Calculated properties

Task: estimate the transition-state theory on r2SCAN+rVV10 (no better than guessing on published processes) result for the initial uptake of MoCl5 after the inhibitor butyltrihydroxysilane (100 Pa; a full layer wherever it stays) on bare TiN(100) versus amorphous SiO2 with 4.1 OH per nm² (precursor at 10 Pa) (remark: this method missed its lab check on sticking probabilities; first steps on ideal surfaces, not a film's selectivity; one patch of a glass that a learned potential made; the slab has a lower form; this approach missed its lab check on selectivity; uptake on SiO2 is rough; uptake on TiN(100) is rough).
Answer: log₁₀(r(TiN(100))/r(SiO2)), T = 250 °C -42.6 and log₁₀(r(TiN(100))/r(SiO2)), T = 400 °C -33.5

Q: What does r²SCAN give for bcc W(110) with 7.9 C atoms per nm², deposited at random and annealed (mean of 2 samples, 114 Å² surface cell) (remark: not checked against measurements)?
A: The share of surface-reflected electrons that conserve k∥ is 0.30 and the electron band-switching probability on reflection is 0.40.

Task: estimate the r2SCAN-D4/SMD//B3LYP-D4 result for the aqueous cleavage of the Ge-Sn bond of GeH3-SnH3 (a cluster model of GeSn) by HF (3 further explicit waters, etchant at 1 mol/L, direct path with no adduct) (remark: this method missed its lab check; the change with temperature is unreliable).
Answer: log10 of the per-bond transition state theory rate in s⁻¹ at 80 °C in 1 M etchant -8.0

Q: What does optB88-vdW//rev-vdW-DF2 give for the conversion of the SiCl2OC(CH3)(CHC(CH3)(O)) adsorbate to acetylacetonate and SiCl2 adspecies at the Si-terminated (011) surface of the MnP-type phase of RhSi (unit cell with b < a < c) (acac: acetylacetonate) (remark: the same calculation in rev-vdW-DF2 missed its lab check; the saddle has no imaginary mode on a rigid slab)?
A: The activation energy from the adsorbed reactant is 0.96 eV.

Q: What does HSE06 on r2SCAN geometries give for an O atom (bonded to 1 In and 2 Ga; 3.76 Å from the defect) at interstitial H (charge +1; as a hydroxyl; nearest metals Ga at 2.4 Å, In at 2.5 Å, Zn at 2.8 Å, Ga at 2.9 Å and In at 3.4 Å) in amorphous oxide with a metal composition of In:Ga:Zn = 2:2:1 (remark: such values missed their lab check; a learned potential made the glass)?
A: The nuclear quadrupole coupling constant C_Q of ¹⁷O is 6.88 MHz.

Q: What does HSE06 give for V_In-N_O in cubic indium oxide (in its lowest form at each charge) (remark: an unsure charge correction; not checked against measurements)?
A: The relaxation volume in charge state +4 with the Fermi level at the valence band maximum is 13.4 Å³ and the ΔV_rel (q = +4, EF = EC) is 37.2 Å³.

Q: What does r2SCAN+rVV10 give for a free-standing (-111) slab of monoclinic (P21/c) HfO2 with 5 cation layers (with 1 × (O replaced by 2 Cl) on each face per 44 Å² cell) (remark: not checked against measurements)?
A: The mean surface M–(μ_2-Cl) bond distance is 2.64 Å, the mean Bader charge qB of μ_2-Cl at the surface is -0.68 e, the mean surface M–(μ_3-O) bond distance is 2.11 Å, the mean Bader charge qB of μ_3-O at the surface is -1.30 e, the mean surface M–(μ_4-O) bond distance is 2.17 Å and the mean Bader charge qB of μ_4-O at the surface is -1.33 e.

Q: What does harmonic transition-state theory on r2SCAN+rVV10//rev-vdW-DF2 give for the reaction Ir(acac)* + O* → Ir* + CH3C(O)2CHC(CH3)O* on Ir(111) (acac: acetylacetonate) (remark: the same calculation in rev-vdW-DF2 missed its lab check on barriers; the saddle is only one stage's, and another may be higher; DFT didn't follow the whole path)?
A: The log10 k_fwd (s⁻¹ per site, unit coverages) at 200 °C is -6.3, the log10 k_fwd (s⁻¹ per site, unit coverages) at 300 °C is -2.8, the log10 k_fwd (s⁻¹ per site, unit coverages) at 400 °C is -0.3 and the log10(k_rev/s⁻¹) at 300 °C, per site at unit coverages is 4.4.

Task: estimate the LDA result for anatase TiO2 with 2 Sr for Ti and 2 O vacancies in 8 formula units (lowest arrangement found, stress-free, space group P-1, the ideal anatase cell's axes a ≤ b) (remark: not checked against measurements; the anatase cell is probably only metastable; the anatase cell is partly reconstructed).
Answer: a-axis lattice constant 3.675 Å, unit cell parameter b 3.924 Å, unit cell parameter c 10.724 Å, formula unit volume Vfu 38.45 Å³ and maximum lattice angle deviation from 90° 4.4 deg

Q: What does ωB97M-V/SMD//B3LYP-D4 give for the first transition state in the aqueous cleavage of the Si-C bond of Si(OH)3-CH2SiH3 (a cluster model of SiC or SiCO) by OH⁻ (2 further explicit waters, etchant at 1 mol/L, associative path; at this point: Si-O forms)?
A: The Wiberg index of the scissile Si–C bond to the leaving group is 0.74, the central Si atomic charge (IAO) is 1.79 e, the IAO partial charge of the leaving carbon atom is -1.12 e and the Wiberg index of the developing Si···O bond is 0.22.

Q: What does r²SCAN give for N on O's site in amorphous In-Zn oxide (In:Zn = 2:1) (charge -1, as a nitride ion, with N bonded to In at 2.04 Å, In at 2.08 Å, In at 2.15 Å, In at 2.23 Å) (remark: a learned potential made the glass; in a larger cell the conduction band may take its electrons)?
A: The wavenumber of the highest harmonic normal mode of the defect in a frozen host is 756 cm^-1 and the net Bader charge of that nitrogen atom is -1.52 e.

Task: estimate the optB88-vdW//r2SCAN+rVV10 result for an inhibitor layer of ethanol (bound by EtOH → C2H5O* + ½ H2) on clean Co(0001) surface (1.47 nm² cell) (remark: r2SCAN+rVV10 missed its lab check on layers' densities and losses).
Answer: reaction energy per newly adsorbed molecule as the surface density rises from 4.1 to 4.8 molecules/nm² -0.66 eV, reaction energy per newly adsorbed molecule as the surface density rises from 4.8 to 5.4 molecules/nm² -0.66 eV and reaction energy per newly adsorbed molecule as the surface density rises from 5.4 to 6.1 molecules/nm² 0.15 eV